Q: What does r2SCAN ΔSCF on r2SCAN+rVV10 geometries give for a surface F atom (bonded to 2 Hf, and to Zr of the adsorbate; 0.4 Å below the adsorbate-free surface's top heavy atom; F-Hf 2.13 to 2.18 Å, F-adsorbate Zr 2.26 Å) beside intact adsorbed Zr(NMe2)4 on fluorinated monoclinic HfO2(-111), with 18.3 F per nm² (coverage 0.76 per nm²) (remark: its lab check passed, but had no case like this; the surface is metastable, as it has a lower form; a bond of the surface opens)?
A: The E_B(F 1s) (adsorbate-free surface E_vac = 0, calibrated to one experimental line) is 693.35 eV.